Calculated properties

Formula	Symmetry	Theory	Remark	Excess enthalpy over a mechanical mixture of Cmcm SrPtAs2 and Cmcm SrPtSb2 [meV atom⁻¹]
Sr2Pt2SbAs3	Amm2	PBEsol	doubtful: the cell and its end members may not have kept one structure	15.24